First-principles data

When the (100) surface of RbNa2AuO2 [Pnnm] (11.2 Å film) is calculated with DFT-PBEsol, the surface energy σ is 0.6 J/m². When a free-standing 2D crystal of Sn3GeS4Se4 [No. 6] (1 monolayer) is calculated with rVV10, the calculated lowest direct band-gap energy E_dir is 0.427 eV. We ran rVV10 on Mg_Zn in hexagonal ZnTe [No. 186] (substitution level 1/18) (remark: doubtful: it includes the strain energy of another functional's geometry) and found that its energy of substitution is -0.8 eV. When Ag2Au2Sr [No. 139] is calculated with r²SCAN+SOC, the D(E) averaged from about 0.4 eV below to about 0.4 eV above EF is 0.326 states/eV per atom. When the (0 1 0) surface of Rh2Sc7Se2 [No. 44] (thickness t = 14.0 Å) is calculated with DFT-r2SCAN, the mean NN distance is 2.645 Å, the extent of the slab's atomic coordinates along the surface normal is 12.44 Å and the separation of the closest pair of atoms is 2.512 Å. We ran DFT-PBEsol on Al3MnY3Si2 [No. 189] and found that its theoretical density is 4.530 g/cm^3, its mean NN distance is 2.705 Å, its unit cell dimension a is 6.821 Å, its length of lattice vector c is 4.174 Å and its average distance from Si to its 9 nearest neighbors is 2.843 Å. We ran DFT-HSE06 on NaBaHgBi [F-43m] and found that its calculated band gap Eg is 1.1 eV. When H_i^{0} in Zr7C2N5 [No. 12] (calculated in a cell of 42 atoms) is calculated with DFT-r2SCAN, the largest displacement of a host atom is 0.122 Å. We ran vdW-DF3-opt2 on RuNb2 [No. 69] and found that its calculated band gap Eg is 0.0 eV. We ran DFT-r2SCAN on CuBeSeTe [No. 9] and found that its formation energy is -0.4 eV per atom. When the (11-20) surface of InY2P [No. 166] (thickness t = 5.8 Å) is calculated with DFT-PBEsol, the calculated band gap Eg is 0.0 eV. We ran DFT-r2SCAN on Ru_Li in ferroelectric TaLiO3 (substitution level 1/8) and found that its energy of substitution is 5.8 eV.